Computed values

According to HSE06 hybrid DFT, Y on Zn's site in MgZn3Se4 (P-43m) (an ordered alloy) has a nearest-neighbor Y-Se distance (charge state +1) of 2.69 Å and an yttrium displacement from the lattice site in the +1 charge state of 0.02 Å.